| Crystal | Space group | System | Functional | Remark | Result | lab value |
|---|---|---|---|---|---|---|
| Sn₃PO₄F₃ | R3, no. 146 | - | LDA | doubtful: it includes the strain energy of another functional's geometry | heat of formation -2.29 eV/atom | - |
| Rb₂NiBr₅ | I4mm, no. 107 | on the lattice of Cs2NiBr5 | MS1 | - | magnetization M 0.12 Bohr magnetons per atom | - |
| HfTa₂WO₁₀ | P4mm, no. 99 | +1.8% shear strain between [110] and [001] | HSE06 | without LO-TO splitting | highest optical phonon frequency at Γ 1048 cm-1 | - |
| CoPt₇Ge₂ | Cm, no. 8 | - | SevenNet-0 (machine-learned potential) | - | compression modulus 142 GPa | - |
| LuAuTe₂ | R3̄m, no. 166 | - | LAK | - | computed energy band gap 1.19 eV | - |
| Fe4Pd5 | I4/mmm | - | PBEsol | - | a 7.967 Å; unit-cell edge length c 3.794 Å; density 10.42 g/cc; average nearest-neighbor distance 2.589 Å | - |
| CuAlSe₂ | P4₂/m, no. 84 | +2.25% biaxial strain in the (001) plane, other dimensions held | HSE06 | - | computed direct gap E_g,dir 4.064 eV; strain-induced change in total energy 1.027 meV per atom; average in-plane stress (σ_xx + σ_yy)/2 (tensile > 0) 0.236 GPa | unstrained CuAlSe2 (I-42d): band gap 2.67 eV (direct) |
| GeSb3 | R-3m | - | HSEsol | - | computed energy band gap 0.00 eV | - |
| WMoSi₂C₄ | P3m1, no. 156 | -1% uniaxial strain along [0001] | r2SCAN | - | lowest ω_opt(Γ) (< 0 if imaginary) 83.51 cm-1 | - |
| Ca₂PdNiZn | Imm2, no. 44 | at 20 GPa | r2SCAN+rVV10 | - | computed energy band gap 0.00 eV | - |
| monoclinic RbCN | Cc, no. 9 | - | GW (G₀W₀@r2SCAN) | - | computed energy band gap 9.25 eV | - |
| KNaLiP | R3m, no. 160 | - | LDA | - | computed direct gap E_g,dir 0.238 eV | - |
| 2H-AlP | - | +2% biaxial strain in the (0001) plane | PET-OMat-S (machine-learned potential) | - | strain-induced change in total energy 9.570 meV per atom; average in-plane stress (σ_xx + σ_yy)/2 (tensile > 0) 3.546 GPa | - |
| NiTe | R3m, no. 160 | - | r2SCAN | - | lowest ω_opt(Γ) (< 0 if imaginary) 99.92 cm-1 | - |
| CaPb₂Br₅Cl | Cm, no. 8 | - | r2SCAN | - | computed energy band gap 3.71 eV | - |
| H₂GaBr₅ | P1, no. 1 | - | PET-OMat-S+D3(BJ) (machine-learned potential) | - | lowest ω_opt(Γ) (< 0 if imaginary) 37.76 cm-1 | - |
| Ag₂PbCdCl₆ | R3, no. 146 | - | PBEsol | - | heat of formation -0.85 eV/atom | - |
| Cd₂Zn₃SSe₄ | R3m, no. 160 | - | LDA | doubtful: it includes the strain energy of another functional's geometry | heat of formation -0.63 eV/atom | - |
| chalcopyrite BeSiN2 | I-42d | - | HSE06 | - | heat of formation -1.31 eV/atom | - |
| Pd2NiRu5 | I4/mmm | - | PET-OMat-S (machine-learned potential) | - | lowest ω_opt(Γ) (< 0 if imaginary) 97.81 cm-1 | - |
| TaIrCuAl | F-43m | - | LDA | - | heat of formation -0.48 eV/atom | - |
| ScNiAl | P-62m | - | HSE06 | doubtful: it includes the strain energy of another functional's geometry | heat of formation -0.68 eV/atom | - |
| Sr₂Sb₂O₂S₃ | C2/m, no. 12 | - | r2SCAN | - | average volume per atom 22.0 Å3/atom | - |
| RhCo₂Sn | P4/mmm, no. 123 | - | MACE-MPA-0 (machine-learned potential) | - | compression modulus 166 GPa | - |